First-principles data

Calculations on BeZn2O3 in Imm2, orthorhombic with derived from HSE06, and from the study of doping limits (r2SCAN, against HSE06's band edges) yield a span between the two doping limits of 4.02 eV.

With derived from HSE06, and from the study of doping limits (r2SCAN+rVV10, against HSE06's band edges), we obtain for CdHg3S4 in I-42m, tetragonal a span between the two doping limits of 1.67 eV.

Calculations on CdBaAsF in P4/nmm, tetragonal with derived from HSE06, and from the study of doping limits (r2SCAN, against HSE06's band edges) yield a span between the two doping limits of 1.81 eV.

Calculations on ReTe2 (rhenium ditelluride) in P-1, triclinic with derived from HSE06, and from the study of doping limits (r2SCAN+rVV10, against HSE06's band edges) yield a span between the two doping limits of 2.33 eV.

With derived from HSE06, and from the study of doping limits (r2SCAN+rVV10, against HSE06's band edges), we obtain for Zn4CdTe4S in I-4, tetragonal a span between the two doping limits of 2.27 eV.

With derived from HSE06, and from the study of doping limits (r2SCAN+rVV10, against HSE06's band edges), we obtain for HgMgTe2 in I-42d, tetragonal a span between the two doping limits of 1.29 eV.

With derived from HSE06, and from the study of doping limits (r2SCAN+rVV10, against HSE06's band edges), we obtain for zinc-blende CdTe in F-43m a span between the two doping limits of 2.10 eV.

With derived from HSE06, and from the study of doping limits (r2SCAN+rVV10, against HSE06's band edges), we obtain for N2O4 (dinitrogen tetroxide) in P2_1/c, monoclinic a span between the two doping limits of 4.12 eV.

Calculations on Al2CS in I-42d with derived from HSE06, and from the study of doping limits (r2SCAN, against HSE06's band edges) yield a span between the two doping limits of 2.14 eV.

With derived from HSE06, and from the study of doping limits (r2SCAN+rVV10, against HSE06's band edges), we obtain for PtSr3Sb2 in Pnma, orthorhombic a span between the two doping limits of 1.89 eV.

With derived from HSE06, and from the study of doping limits (r2SCAN, against HSE06's band edges), we obtain for Cu2GeSeS2 in Cc a span between the two doping limits of 1.30 eV.

With derived from HSE06, and from the study of doping limits (r2SCAN+rVV10, against HSE06's band edges), we obtain for GaCdAgTe3 in I-42d, tetragonal a span between the two doping limits of 0.63 eV.

Calculations on B-niobium(V) oxide in C2/c, monoclinic with derived from HSE06, and from the study of doping limits (r2SCAN, against HSE06's band edges) yield a span between the two doping limits of 2.61 eV.

With derived from HSE06, and from the study of doping limits (r2SCAN, against HSE06's band edges), we obtain for kesterite Cu2ZnGeS4 in I-4 a span between the two doping limits of 0.79 eV.

With derived from HSE06, and from the study of doping limits (r2SCAN+rVV10, against HSE06's band edges), we obtain for BaSb2Se4 in P2_1/c, monoclinic a span between the two doping limits of 1.24 eV.

With derived from HSE06, and from the study of doping limits (r2SCAN, against HSE06's band edges), we obtain for Cd4GeS6 (cadmium thiogermanate) in Cc, monoclinic a span between the two doping limits of 1.70 eV.